Calculated properties

Calculations on Zn substituting for B in BAl<sub>3</sub>As<sub>4</sub> in No. 38 (on 1 of 4 sublattice sites) with PBE (remark: doubtful: it includes the strain energy of another functional's geometry) yield a ΔE$_{sub}$ of -1.5 eV.

Calculations on C substituting for N (site 1 of 2) in Sc2InN3 in Immm (1 in 15) with r2SCAN yield a ΔE$_{sub}$ of 3.9 eV.